DFT results

1. isolated neutral N–Cd atom pair, energetically most favorable electronic state identified: scalar-relativistic r²SCAN highest occupied orbital energy (1.6 Å apart) -5.22 eV, highest occupied orbital energy (1.8 Å apart) -4.94 eV, highest occupied orbital energy (2 Å apart) -5.17 eV, highest occupied orbital energy (2.2 Å apart) -5.37 eV
2. isolated neutral Ne–Ru atom pair, energetically most favorable electronic state identified: scalar-relativistic r²SCAN highest occupied orbital energy (3 Å apart) -4.25 eV
3. an isolated pair of neutral Mn and Re atoms, lowest electronic state found: scalar-relativistic r²SCAN highest occupied orbital energy (2.2 Å apart) -4.05 eV
4. an isolated pair of neutral Rh and Ba atoms, lowest electronic state found: scalar-relativistic r²SCAN highest occupied orbital energy (0.35 Å apart) -4.98 eV, highest occupied orbital energy (0.4 Å apart) -4.79 eV, highest occupied orbital energy (0.45 Å apart) -4.14 eV, highest occupied orbital energy (0.5 Å apart) -3.80 eV, highest occupied orbital energy (0.6 Å apart) -5.50 eV, highest occupied orbital energy (0.7 Å apart) -3.27 eV
5. isolated neutral Na–Y atom pair, energetically most favorable electronic state identified: scalar-relativistic r²SCAN highest occupied orbital energy (0.5 Å apart) -3.61 eV, highest occupied orbital energy (0.6 Å apart) -3.11 eV, highest occupied orbital energy (0.7 Å apart) -2.80 eV, highest occupied orbital energy (0.8 Å apart) -3.96 eV, highest occupied orbital energy (0.9 Å apart) -4.01 eV, highest occupied orbital energy (1 Å apart) -3.76 eV
6. neutral gas-phase Ir atom, energetically lowest solution found without spin restriction: scalar-relativistic r²SCAN highest occupied orbital energy -5.71 eV
7. isolated neutral Kr–Au atom pair, energetically most favorable electronic state identified: scalar-relativistic r²SCAN highest occupied orbital energy (1.4 Å apart) -3.60 eV, highest occupied orbital energy (1.5 Å apart) -3.73 eV, highest occupied orbital energy (1.6 Å apart) -3.88 eV, highest occupied orbital energy (1.8 Å apart) -4.20 eV, highest occupied orbital energy (2 Å apart) -4.57 eV, highest occupied orbital energy (2.2 Å apart) -4.93 eV
8. isolated neutral Mg–Rb atom pair, energetically most favorable electronic state identified: scalar-relativistic r²SCAN highest occupied orbital energy (0.5 Å apart) -2.48 eV, highest occupied orbital energy (0.6 Å apart) -2.76 eV, highest occupied orbital energy (0.7 Å apart) -2.39 eV, highest occupied orbital energy (0.8 Å apart) -3.51 eV, highest occupied orbital energy (0.9 Å apart) -2.92 eV, highest occupied orbital energy (1 Å apart) -2.41 eV
9. isolated neutral Ca–Lu atom pair, energetically most favorable electronic state identified: scalar-relativistic r²SCAN highest occupied orbital energy (1.3 Å apart) -3.17 eV, highest occupied orbital energy (1.4 Å apart) -3.00 eV, highest occupied orbital energy (1.5 Å apart) -2.68 eV, highest occupied orbital energy (1.6 Å apart) -2.38 eV, highest occupied orbital energy (1.8 Å apart) -2.10 eV, highest occupied orbital energy (2 Å apart) -2.49 eV
10. an isolated pair of neutral Cr and Zn atoms, lowest electronic state found: scalar-relativistic r²SCAN highest occupied orbital energy (0.25 Å apart) -5.26 eV, highest occupied orbital energy (0.3 Å apart) -5.01 eV, highest occupied orbital energy (0.35 Å apart) -4.98 eV, highest occupied orbital energy (0.4 Å apart) -6.47 eV, highest occupied orbital energy (0.45 Å apart) -5.17 eV, highest occupied orbital energy (0.5 Å apart) -4.04 eV
11. isolated neutral He–Ne atom pair, energetically most favorable electronic state identified: scalar-relativistic r²SCAN highest occupied orbital energy (0.6 Å apart) -4.22 eV, highest occupied orbital energy (0.7 Å apart) -4.03 eV, highest occupied orbital energy (0.8 Å apart) -4.31 eV, highest occupied orbital energy (0.9 Å apart) -5.41 eV, highest occupied orbital energy (1 Å apart) -6.96 eV, highest occupied orbital energy (1.1 Å apart) -8.51 eV
12. isolated neutral Na–Ti atom pair, energetically most favorable electronic state identified: scalar-relativistic r²SCAN highest occupied orbital energy (0.9 Å apart) -3.30 eV, highest occupied orbital energy (1 Å apart) -3.18 eV, highest occupied orbital energy (1.1 Å apart) -2.95 eV, highest occupied orbital energy (1.2 Å apart) -3.02 eV, highest occupied orbital energy (1.3 Å apart) -2.96 eV, highest occupied orbital energy (1.4 Å apart) -3.26 eV
13. an isolated pair of neutral Sc and Lu atoms, lowest electronic state found: scalar-relativistic r²SCAN highest occupied orbital energy (2.2 Å apart) -3.21 eV, highest occupied orbital energy (2.4 Å apart) -3.31 eV
14. isolated neutral Br–Os atom pair, energetically most favorable electronic state identified: scalar-relativistic r²SCAN highest occupied orbital energy (0.8 Å apart) -4.73 eV, highest occupied orbital energy (0.9 Å apart) -4.74 eV, highest occupied orbital energy (1 Å apart) -5.13 eV, highest occupied orbital energy (1.1 Å apart) -4.46 eV, highest occupied orbital energy (1.2 Å apart) -4.26 eV, highest occupied orbital energy (1.3 Å apart) -4.21 eV
15. an isolated pair of neutral Cu and Hg atoms, lowest electronic state found: scalar-relativistic r²SCAN highest occupied orbital energy (2.4 Å apart) -4.62 eV
16. isolated neutral Li–In atom pair, energetically most favorable electronic state identified: scalar-relativistic r²SCAN highest occupied orbital energy (0.8 Å apart) -5.05 eV, highest occupied orbital energy (0.9 Å apart) -4.81 eV, highest occupied orbital energy (1 Å apart) -4.65 eV, highest occupied orbital energy (1.1 Å apart) -4.51 eV, highest occupied orbital energy (1.2 Å apart) -4.36 eV, highest occupied orbital energy (1.3 Å apart) -4.22 eV
17. neutral Al atom interacting with a second neutral Al atom in vacuum, energetically most favorable electronic state identified: scalar-relativistic r²SCAN highest occupied orbital energy (0.8 Å apart) -5.44 eV, highest occupied orbital energy (0.9 Å apart) -5.34 eV, highest occupied orbital energy (1 Å apart) -5.26 eV, highest occupied orbital energy (1.1 Å apart) -5.16 eV, highest occupied orbital energy (1.2 Å apart) -5.01 eV, highest occupied orbital energy (1.3 Å apart) -5.15 eV
18. isolated neutral Ni–Ge atom pair, energetically most favorable electronic state identified: scalar-relativistic r²SCAN highest occupied orbital energy (0.25 Å apart) -6.12 eV, highest occupied orbital energy (0.3 Å apart) -5.63 eV, highest occupied orbital energy (0.35 Å apart) -3.44 eV, highest occupied orbital energy (0.4 Å apart) -2.44 eV, highest occupied orbital energy (0.45 Å apart) -2.83 eV, highest occupied orbital energy (0.5 Å apart) -2.62 eV
19. isolated neutral Zn–Cs atom pair, energetically most favorable electronic state identified: scalar-relativistic r²SCAN highest occupied orbital energy (1.3 Å apart) -2.63 eV, highest occupied orbital energy (1.4 Å apart) -2.62 eV, highest occupied orbital energy (1.5 Å apart) -2.58 eV, highest occupied orbital energy (1.6 Å apart) -2.53 eV, highest occupied orbital energy (1.8 Å apart) -2.37 eV, highest occupied orbital energy (2 Å apart) -2.18 eV
20. isolated neutral Cl–Pb atom pair, energetically most favorable electronic state identified: scalar-relativistic r²SCAN highest occupied orbital energy (0.7 Å apart) -2.66 eV, highest occupied orbital energy (0.8 Å apart) -2.58 eV, highest occupied orbital energy (0.9 Å apart) -2.61 eV, highest occupied orbital energy (1 Å apart) -2.68 eV, highest occupied orbital energy (1.1 Å apart) -2.78 eV, highest occupied orbital energy (1.2 Å apart) -2.86 eV
21. isolated neutral Ti–Br atom pair, energetically most favorable electronic state identified: scalar-relativistic r²SCAN highest occupied orbital energy (0.6 Å apart) -3.18 eV, highest occupied orbital energy (0.7 Å apart) -3.06 eV, highest occupied orbital energy (0.8 Å apart) -3.05 eV, highest occupied orbital energy (0.9 Å apart) -3.23 eV, highest occupied orbital energy (1 Å apart) -4.09 eV, highest occupied orbital energy (1.1 Å apart) -3.69 eV
22. isolated neutral Co–I atom pair, energetically most favorable electronic state identified: scalar-relativistic r²SCAN highest occupied orbital energy (2.2 Å apart) -4.71 eV
23. an isolated pair of neutral B and Tl atoms, lowest electronic state found: scalar-relativistic r²SCAN highest occupied orbital energy (0.2 Å apart) -7.07 eV, highest occupied orbital energy (0.25 Å apart) -6.98 eV, highest occupied orbital energy (0.3 Å apart) -6.62 eV, highest occupied orbital energy (0.35 Å apart) -6.30 eV, highest occupied orbital energy (0.4 Å apart) -6.16 eV, highest occupied orbital energy (0.45 Å apart) -6.10 eV
24. an isolated pair of neutral Al and Ca atoms, lowest electronic state found: scalar-relativistic r²SCAN highest occupied orbital energy (0.15 Å apart) -3.71 eV, highest occupied orbital energy (0.2 Å apart) -2.60 eV, highest occupied orbital energy (0.25 Å apart) -2.39 eV, highest occupied orbital energy (0.3 Å apart) -2.30 eV, highest occupied orbital energy (0.35 Å apart) -2.11 eV, highest occupied orbital energy (0.4 Å apart) -5.33 eV